According to DFT (r2SCAN), La₈ScIn₂ [Immm, No. 71] has a dNN(La–La) of 3.09 Å, a La–In nearest-neighbor distance of 3.37 Å and a La–Sc nearest-neighbor distance of 3.51 Å. According to DFT (r2SCAN), Nb₄InC₃ [P6₃/mmc, No. 194] has a Nb–C nearest-neighbor distance of 2.17 Å and a Nb–In nearest-neighbor distance of 3.06 Å. At the r²SCAN+rVV10 level, Ba2YGeTe5 [Cmc21] shows a Ge–Te nearest-neighbor distance of 2.62 Å, an Y–Te nearest-neighbor distance of 2.98 Å and a Ba–Te nearest-neighbor distance of 3.46 Å. At the DFT (r2SCAN) level, Ca₂OsN₄ [P2₁, No. 4] shows an Os–N nearest-neighbor distance of 1.76 Å and a Ca–N nearest-neighbor distance of 2.38 Å. At the DFT (r2SCAN) level, Zr₂₀Ge₁₃ [P2/m, No. 10] shows a Zr–Ge nearest-neighbor distance of 2.61 Å and a dNN(Zr–Zr) of 2.84 Å. At the DFT (r2SCAN) level, YMg₂Pd₃ [P4/mmm, No. 123] shows a Mg–Pd nearest-neighbor distance of 2.78 Å and an Y–Pd nearest-neighbor distance of 2.97 Å. At the r²SCAN+rVV10 level, KCrP₂SeS₆ [C2, No. 5] shows a P–S nearest-neighbor distance of 2.01 Å, a P–Se nearest-neighbor distance of 2.29 Å, a Cr–S nearest-neighbor distance of 2.41 Å and a K–S nearest-neighbor distance of 3.36 Å. According to r²SCAN+rVV10, Tl3Sm2DyS6 [C2/m] has a Dy–S nearest-neighbor distance of 2.75 Å, a Sm–S nearest-neighbor distance of 2.80 Å and a Tl–S nearest-neighbor distance of 3.21 Å. According to DFT (r2SCAN), Ga₆AlSn [P4/mmm, No. 123] has a Ga–Al nearest-neighbor distance of 2.82 Å, a dNN(Ga–Ga) of 2.82 Å and a Ga–Sn nearest-neighbor distance of 2.82 Å. According to DFT (r2SCAN), Ce2PdGa12 [P4/nbm] has a dNN(Ga–Ga) of 2.45 Å, a Pd–Ga nearest-neighbor distance of 2.55 Å and a Ce–Ga nearest-neighbor distance of 3.20 Å. At the r²SCAN+rVV10 level, Rb5SI2Br [Cmcm] shows a Rb–S nearest-neighbor distance of 3.15 Å, a Rb–Br nearest-neighbor distance of 3.26 Å and a Rb–I nearest-neighbor distance of 3.73 Å. At the DFT (r2SCAN) level, CoZn4 [I4/m] shows a Co–Zn nearest-neighbor distance of 2.57 Å.